| Formula | System | Theory | Remark | Increase in Gibbs energy at 25 °C across the pair of points setting the barrier in ωB97M-V [kJ/mol] |
|---|---|---|---|---|
| aqueous oxidation of the Si-H bond of Si(SiH3)F2-H (a cluster model of silicon) by H2O2 with F⁻ | 3 additional explicit water molecules, 1 M preassociated etchant, stepwise oxidation | B3LYP-D4/C-PCM | this method missed its lab check | 56.9 |
| the aqueous cleavage of the Ge-Si bond of GeH2(SiH3)-SiH3 (a cluster model of SiGe) by F⁻ | 6 further explicit waters, etchant at 1 mol/L, direct path with no adduct | B3LYP-D4/C-PCM | this method missed its lab check; rough, as its top isn't a saddle; ωB97M-V's barriers for Ge and SiGe are far above those from measured etch rates | 178.9 |
| aqueous Si-N acid hydrolysis of Si(OH)3-NHSiH3 (SiN cluster model) with H3O⁺ | 2 extra explicit H2O, [etchant] = 1 M, associative pathway | B3LYP-D4/C-PCM | this method missed its lab check; ωB97M-V's Si-N barriers are far below those from measured etch rates | 45.4 |
| the aqueous cleavage of the Si-O bond of Si(OH)3-OGe(OH)3 (a cluster model of SiGe's oxide) by two HF | 3 further explicit waters, etchant at 1 mol/L, its parts already together, associative path | B3LYP-D4/C-PCM | this method missed its lab check; a lower path may exist | 44.0 |
| oxidative attack of aqueous H2O2, together with HF, on the Ge–Si bond of the SiGe model cluster Ge(SiH3)3-SiH3 | 3 additional explicit water molecules, 1 M preassociated etchant, stepwise oxidation | B3LYP-D4/C-PCM | this method missed its lab check; ωB97M-V's barriers for Ge and SiGe are far above those from measured etch rates | 117.4 |
| breaking of the In-N bond in a cluster model of InN, InF2(H2O)-NHIn(OH)2(H2O), on reaction with H3PO4 in the aqueous phase | plus 3 explicit H2O, etchant conc. 1 M, route beginning with attachment of the incoming group to the metal | B3LYP-D4/C-PCM | this method missed its lab check; the metal has fewer neighbors than in many solids, so may react far more easily than its film; the metal may hold too few waters; ωB97M-V's barriers on metals are below measured ones; forms with a further bridge, which can be much lower, were left out | 70.0 |
| the aqueous cleavage of the Si-O bond of Si(OH)2F-OSiH3 (a cluster model of SiO2) by HF2⁻ | no further explicit waters, etchant at 1 mol/L, associative path | B3LYP-D4/C-PCM | this method missed its lab check; with so few waters the barrier may be far off | 52.9 |
| hydrolysis of Si(OH)3–GeH3 (a cluster mimicking SiGe) at the Si–Ge bond promoted by NH3(aq) | 3 extra explicit H2O, [etchant] = 1 M, associative pathway | B3LYP-D4/C-PCM | this method missed its lab check; ωB97M-V's barriers for Ge and SiGe are far above those from measured etch rates | 64.0 |